DFT results

Calculations on Sr3NbTi2O9 (P4/mmm) (-4.5% biaxial strain in the (001) plane) with MACE-MPA-0 (machine-learned potential) yield a total energy per atom referenced to zero strain of 69.19 meV/atom and a ⟨σ∥⟩ (tension positive) of -21.17 GPa.